According to DFT (LDA), the (1 0 1) surface plane of Zn2GeS4 (I-42m) (film thickness 14.0 Å) has a surface formation energy of 0.5 J/m2.